First-principles data

Within r2SCAN meta-GGA, LaCoSn [P4/nmm] is found to have a mean atomic volume of 24.9 A^3/atom.